DFT results

According to r2SCAN+rVV10 on rescaled rev-vdW-DF2 geometries, inward diffusion of H at the Mo(110) surface (the most weakly bound atom of an adsorbed layer of 10.7 H atoms/nm² (6 per cell), with the others left on the surface, from its most stable site on the surface to that up to 2.15 Å deep) (remark: not checked against measurements; the saddle leads to a state with another adatom moved) has an overall ΔE‡ (no ZPE correction) of 1.15 eV.

At the RPBE on rescaled rev-vdW-DF2 geometries level, H diffusing outward at the Al-terminated γ-phase TiAl(110) surface (indices of the four-atom cell, 1.5 H atoms/nm², from its most stable site 2.15 to 5 Å deep to that up to 2.15 Å deep) (remark: not checked against measurements) shows an overall ΔE‡ (no ZPE correction) of 0.52 eV.

At the rev-vdW-DF2//r2SCAN+rVV10 level, the etch step *Ga + *SbH2 + HCl(g) → *Ga-Cl + SbH3(g) (HCl turning SbH2 into SbH3; once the site has reacted with 2 HCl) on pristine GaSb(110) (lateral cell size: 1.58 nm²) (remark: not checked against measurements; a better way to the gas may need less; a higher saddle may lie on the way; the saddle covers only a later part of the step) shows a largest forward energy span between any two states of the reaction profile, including desorption of 1.12 eV.

According to rev-vdW-DF2, outward diffusion of S at the Cu(100) surface (1.7 S atoms/nm², from its most stable site 2.15 to 4.3 Å deep to that on the surface) (remark: not checked against measurements; the saddle leads to a state with a displaced host atom) has an overall ΔE‡ (no ZPE correction) of 0.10 eV, a barrier zero-point correction ΔZPE of -0.02 eV and a rate prefactor ν at 300 °C of 5.9e+12 s⁻¹.

At the r2SCAN+rVV10 level, the etch step *Ga + *OH + HF(g) + H2O(g) → *Ga-F + H2O(g) + H2O(g) (HF turning OH into H2O, with H2O as the proton's relay) on (0001) surface of GaN with three quarters of the topmost gallium atoms capped by OH and the remainder by H2O (in-plane supercell area: 1.05 nm2) (remark: not checked against measurements; a barrierless path may exist; a higher saddle may lie on the way; a lower path may exist; other bonds change too; the polar slab has an unscreened field; the surface is metastable, as it has a lower form) shows an effective activation energy E_a,eff (largest uphill climb from any state to a later one, desorption included) of 1.18 eV.

At the r2SCAN+rVV10 level, the ligand transfer F* + TiCl4 → Cl* + TiFCl3, which hands Cl to a top Cd atom (originally bonded to 7 F) on CdF2(111) (1.50 nm² cell) (remark: this method missed its lab check on barriers; a higher saddle may lie on the way; a more strongly bound state lies off this path) shows an effective activation energy E_a,eff (largest uphill climb from any state to a later one, desorption included) of 1.22 eV.

According to rev-vdW-DF2//r2SCAN+rVV10, the reaction O-AlMe(OiPr)* + OH → O-Al(OH)(OiPr)* + Me (ligand's substitution by a radical; following O-H* + AlMe2(OiPr) → O-AlMe(OiPr)* + CH4; the grafted Al is bonded to one O and one OH of the surface) on (0001)-oriented α-Al2O3 with a hydroxylated surface, 15.3 bridge-bonded OH per nm² (1.37 nm² simulation cell) (remark: not checked against measurements; no saddle was found) has a maximum uphill energy along the full pathway through desorption, from any state to any later one of 0.27 eV.

At the rev-vdW-DF2 level, outward O diffusion at NiSi(010) (Ni/Si termination) (axes b < a < c, 1.7 O atoms/nm², from its most stable site up to 2.15 Å deep to that on the surface) (remark: not checked against measurements; a whole plane shifted sideways, so it may depend on the slab's size; a lower route may have been missed) shows an overall ΔE‡ (no ZPE correction) of 0.62 eV.

According to r2SCAN+rVV10, the etch step (*N)2(*NH)Si(NH2) + HF(g) + H2O(g) → (*N)2SiF(NH2)···*NH2 + H2O(g) (HF adding across the Si-N back bond (to *NH), with H2O as the proton's relay) on β-Si3N4(0001) surface with 6.0 NH2 and 6.0 NH groups per nm² (in-plane supercell area: 1.50 nm2) (remark: this method missed its lab check on barriers; a better way to the gas may need less; a lower path may exist) has an effective activation energy E_a,eff (largest uphill climb from any state to a later one, desorption included) of 2.00 eV.

At the rev-vdW-DF2 level, O diffusion into the Al/Ru-terminated RuAl(110) surface (10.5 O/nm² adlayer (8/cell), weakest-bound atom, subsurface ≤ 2.15 Å deep → 2.15–4.3 Å deep, most stable site of each range, rest on the surface) (remark: not checked against measurements) shows an overall ΔE‡ (no ZPE correction) of 1.80 eV, a barrier zero-point correction ΔZPE of -0.02 eV and a rate prefactor ν at 300 °C of 6.9e+12 s⁻¹.

At the RPBE//r2SCAN+rVV10 level, the reaction O-Al(OiPr)2* + H2O → O-Al(OH)(OiPr)* + iPrOH (co-reactant's ligand exchange; following O-H* + Al(OiPr)3 → O-Al(OiPr)2* + iPrOH; the grafted Al is bonded to one O and one OH of the surface) on (101) face of α-cristobalite (SiO2) bearing 4.9 single silanols (≡Si–OH) per square nanometre (computational cell spanning 1.63 nm^2) (remark: r2SCAN+rVV10 missed its lab check on barriers; the path ends above the lowest product, and the step's own rise may be far lower) shows a maximum rise in energy from any state to a later one on the full reaction and desorption profile of 1.26 eV.

According to RPBE//r2SCAN+rVV10, the reaction OH* + HCOOH → O2CH* + H2O (surface group's replacement) on hydroxylated bixbyite In2O3(111), with 3.4 bridging OH per nm² (1.78 nm² cell) (remark: not checked against measurements; no saddle was found; the barrier from the intact adsorbed state is unknown; the product isn't quite the equation's) has a maximum uphill energy along the full pathway through desorption, from any state to any later one of 0.06 eV.

At the BEEF-vdW on rescaled rev-vdW-DF2 geometries level, O diffusion into the Si/Ti-terminated TiSi(210) surface (axes b < c < a, the most weakly bound atom of an adsorbed layer of 5.1 O atoms/nm² (5 per cell), with the others left on the surface, from its most stable site on the surface to that up to 2.15 Å deep) (remark: not checked against measurements; the saddle leads to a state with a displaced host atom) shows an overall ΔE‡ (no ZPE correction) of 1.87 eV.

According to BEEF-vdW on rescaled rev-vdW-DF2 geometries, inward diffusion of O at the Ru(0001) surface (the most weakly bound atom of an adsorbed layer of 10.5 O atoms/nm² (6 per cell), with the others left on the surface, from its most stable site up to 2.15 Å deep to that 2.15 to 4.3 Å deep) (remark: not checked against measurements) has an overall ΔE‡ (no ZPE correction) of 1.98 eV.

At the BEEF-vdW on rescaled rev-vdW-DF2 geometries level, B ingress at the Si-terminated (112) face of WSi2 (tetragonal) (1.2 B atoms/nm², from the lowest-energy site within 2.15 Å below the surface to the lowest-energy site at a depth of 2.15–4.3 Å) (remark: not checked against measurements; a lower route may have been missed; the saddle leads to a state with a displaced host atom) shows an overall ΔE‡ (no ZPE correction) of 1.24 eV.

At the r2SCAN+rVV10 on rescaled rev-vdW-DF2 geometries level, inward diffusion of N at the Si-terminated hexagonal MoSi2(10-11) surface (N coverage 5.6 nm⁻² (4 per cell), least strongly bound atom, lowest-energy adsorption site → lowest-energy subsurface site (depth ≤ 2.15 Å), others stay on the surface) (remark: not checked against measurements; the layer reconstructs the surface, and other reconstructions may be lower; metastable, as a structure with another adatom moved lies lower; a whole plane shifted sideways, so it may depend on the slab's size; a lower route may have been missed; the saddle leads to a state with another adatom moved) shows an overall ΔE‡ (no ZPE correction) of 1.35 eV.

At the rev-vdW-DF2//r2SCAN+rVV10 level, the reaction O-H* + Ga(acac)3 → O-Ga(acac)2* + Hacac (first ligand exchange) on hydroxyl-covered β-Ga2O3(010) surface bearing 5.8 terminal and 5.8 bridging OH groups nm⁻² (1.37 nm² simulation cell) (remark: r2SCAN+rVV10 missed its lab check on barriers; the path ends above the lowest product, and the step's own rise may be far lower) shows a maximum uphill energy along the full pathway through desorption, from any state to any later one of 1.19 eV.

According to r2SCAN+rVV10, the etch step (*As)2(*AsH)GaF → the surface without it + GaF(g) (GaF leaving; once the site has reacted with 1 HF) on pristine GaAs(110) (lateral cell size: 1.35 nm²) (remark: not checked against measurements; a spin crossing wasn't calculated; it's only for a move to another site; the saddle may be that of another motion) has a largest forward energy span between any two states of the reaction profile, including desorption of 2.73 eV.

According to HSE06-D3(BJ)//r2SCAN+rVV10, the ligand transfer F* + HCl → Cl* + HF, which hands Cl to a top Al atom (originally bonded to 6 F) on α-AlF3(01-12), six-coordinated site (in-plane supercell area: 1.92 nm2) (remark: r2SCAN+rVV10 missed its lab check on barriers; a higher saddle may lie on the way; a lower path may exist; a more strongly bound state lies off this path; the barrier may be largely the molecule's release from another site; the saddle may be that of another motion) has an effective activation energy E_a,eff (largest uphill climb from any state to a later one, desorption included) of 1.39 eV.

At the ωB97M-V//r2SCAN+rVV10 level, the ligand transfer F* + B(NMe2)3 → NMe2* + BF(NMe2)2, which hands NMe2 to a top Li atom (originally bonded to 5 F) on LiF (100) (in-plane supercell area: 1.18 nm2) (remark: r2SCAN+rVV10 missed its lab check on barriers; a lower path may exist; a surface atom is also pulled from its site; the product has a lower form; the saddle may be that of another motion) shows an effective activation energy E_a,eff (largest uphill climb from any state to a later one, desorption included) of 3.74 eV.

At the HSE06-D3(BJ)//r2SCAN+rVV10 level, the ligand transfer F* + SiCl(CH3)3 → Cl* + SiF(CH3)3, which hands Cl to a top Ga atom (originally bonded to 5 F) on GaF3(01-12) slab at its fivefold-coordinated site (in-plane supercell area: 2.01 nm2) (remark: r2SCAN+rVV10 missed its lab check on barriers; a lower path may exist; a more strongly bound state lies off this path; the ligand ends on another atom) shows an effective activation energy E_a,eff (largest uphill climb from any state to a later one, desorption included) of 0.77 eV.

According to r2SCAN+rVV10 on rescaled rev-vdW-DF2 geometries, inward diffusion of P at the Si-terminated TaSi2(10-12) surface (1.0 P atoms/nm², from its most stable site on the surface to that up to 2.15 Å deep) (remark: not checked against measurements) has an overall ΔE‡ (no ZPE correction) of 4.63 eV.

At the r2SCAN+rVV10 on rescaled rev-vdW-DF2 geometries level, migration of the S atom from a deeper site toward the Si-terminated (011) surface of IrSi (axes b < a < c, 1.3 S atoms/nm², from its most stable site up to 2.15 Å deep to that on the surface) (remark: not checked against measurements; metastable, as a structure with a displaced host atom lies over 1 eV lower; a whole plane shifted sideways, so it may depend on the slab's size; a lower route may have been missed; the saddle leads to a state with a displaced host atom) shows an overall ΔE‡ (no ZPE correction) of 0.62 eV.

At the rev-vdW-DF2 level, N diffusing outward at the Ti(0001) surface (1.9 N atoms/nm², from the most stable subsurface site within 2.15 Å of the surface to the most stable surface site) (remark: this method missed its lab check; magnetic, but relaxed without spin) shows an overall ΔE‡ (no ZPE correction) of 1.12 eV, a barrier zero-point correction ΔZPE of -0.05 eV and a rate prefactor ν at 300 °C of 1.1e+13 s⁻¹.